First-principles data

compound  space group  system  method  result
GaAs  -  Co substitutional on Ga (CoGa), q = -1, S = 3/2, approximately Td symmetry  PBEsol on HSE06 geometries  net spin on all the As atoms 0.62 electrons; net spin on all the Co atoms 2.10 electrons; net spin on all the Ga atoms 0.27 electrons
wurtzite GaN  P63mc  As on N's site next to Cd on Ga's site, charge 0, spin 1/2, about Cs symmetry  PBEsol on HSE06 geometries  net spin on all the As atoms 0.40 electrons; net spin on all the Cd atoms 0.10 electrons; net spin on all the Ga atoms 0.06 electrons; net spin on all the N atoms 0.43 electrons